1. As-doped HfS<sub>2</sub> (P3̅m1), 2.08% As_S, 6.2×10²⁰ cm⁻³, bulk layered crystal, periodic array of neutral dopants, at the undoped r2SCAN+rVV10 lattice: r2SCAN+rVV10 (remark: not checked against measurements) average linear lattice strain if the cell were allowed to relax -0.010 %, relative c-axis expansion expected on cell optimization -0.385 %, eigenstrain perpendicular to the c axis 0.177 %, dopant lattice expansion coefficient β = (Δa/a)/N -0.17 Å³, calculated lattice-strain contribution to the doping-induced band gap change -0.005 eV
2. In2O3 (Ia-3) with I on 2.08% of the O sites (9.5×10²⁰ cm⁻³), periodic array of neutral dopants, at the undoped r2SCAN lattice: DFT-r2SCAN (remark: not checked against measurements) average linear lattice strain if the cell were allowed to relax 0.916 %, dopant lattice expansion coefficient β = (Δa/a)/N 9.60 Å³, calculated lattice-strain contribution to the doping-induced band gap change -0.156 eV